First-principles data

Calculations on the gas-phase reaction SiCl3(O2CH) → SiCl3 + O2CH with a collision-limit estimate on PBE0-D3(BJ) (remark: not checked against measurements) yield a log10 of an upper bound on the high-pressure rate constant in s⁻¹ at 200 °C of -30.6, a log10 of an upper bound on the high-pressure rate constant in s⁻¹ at 300 °C of -21.9 and a log10 of an upper bound on the high-pressure rate constant in s⁻¹ at 400 °C of -15.8. Calculations on the gas-phase reaction VCl3(OEt) → VCl3 + OEt with a collision-limit estimate on ωB97M(2)//PBE0-D3(BJ) (remark: not checked against measurements) yield a log10 of an upper bound on the high-pressure rate constant in s⁻¹ at 200 °C of -18.7, a log10 of an upper bound on the high-pressure rate constant in s⁻¹ at 300 °C of -12.0 and a log10 of an upper bound on the high-pressure rate constant in s⁻¹ at 400 °C of -7.3. Calculations on the gas-phase reaction [In(NEt2)]2 → 2 In(NEt2) with a collision-limit estimate on ωB97M-V//PBE0-D3(BJ) (remark: not checked against measurements) yield a log10 of an upper bound on the high-pressure rate constant in s⁻¹ at 200 °C of 6.7, a log10 of an upper bound on the high-pressure rate constant in s⁻¹ at 300 °C of 8.8 and a log10 of an upper bound on the high-pressure rate constant in s⁻¹ at 400 °C of 10.3. Calculations on the gas-phase reaction Zr(NH2)3(NMe2) → Zr(NH2)3 + NMe2 with a collision-limit estimate on CCSD(T)//PBE0-D3(BJ) (remark: not checked against measurements) yield a log10 of an upper bound on the high-pressure rate constant in s⁻¹ at 200 °C of -21.8, a log10 of an upper bound on the high-pressure rate constant in s⁻¹ at 300 °C of -14.7 and a log10 of an upper bound on the high-pressure rate constant in s⁻¹ at 400 °C of -9.7. Calculations on the gas-phase reaction As(tBu)Cl2 → AsCl2 + tBu with a collision-limit estimate on ωB97M-V//PBE0-D3(BJ) (remark: not checked against measurements) yield a log10 of an upper bound on the high-pressure rate constant in s⁻¹ at 200 °C of -6.2, a log10 of an upper bound on the high-pressure rate constant in s⁻¹ at 300 °C of -1.7 and a log10 of an upper bound on the high-pressure rate constant in s⁻¹ at 400 °C of 1.5. With a collision-limit estimate on ωB97M-V//PBE0-D3(BJ), we obtain for the gas-phase reaction SnCl3(SH) → SnCl3 + SH (remark: not checked against measurements) a log10 of an upper bound on the high-pressure rate constant in s⁻¹ at 200 °C of -13.6, a log10 of an upper bound on the high-pressure rate constant in s⁻¹ at 300 °C of -8.2 and a log10 of an upper bound on the high-pressure rate constant in s⁻¹ at 400 °C of -4.4. Calculations on the gas-phase reaction BMe(OH)2 → B(OH)2 + Me with a collision-limit estimate on CCSD(T)//PBE0-D3(BJ) (remark: not checked against measurements) yield a log10 of an upper bound on the high-pressure rate constant in s⁻¹ at 200 °C of -30.2, a log10 of an upper bound on the high-pressure rate constant in s⁻¹ at 300 °C of -21.8 and a log10 of an upper bound on the high-pressure rate constant in s⁻¹ at 400 °C of -15.9. With a collision-limit estimate on CCSD(T)//PBE0-D3(BJ), we obtain for the gas-phase reaction Si(tBu)Cl3 → SiCl3 + tBu (remark: not checked against measurements) a log10 of an upper bound on the high-pressure rate constant in s⁻¹ at 200 °C of -19.4, a log10 of an upper bound on the high-pressure rate constant in s⁻¹ at 300 °C of -12.4 and a log10 of an upper bound on the high-pressure rate constant in s⁻¹ at 400 °C of -7.5.